DFT results

compound  space group  case  theory  result
ordered Mo0.5W0.5Se2  -  free-standing 2D crystal  LDA  ionisation energy 5.46 eV
Ta2WSi6  C222  -  optB88-vdW  DOS near EF (about ±0.2 eV) 0.285 states/eV per atom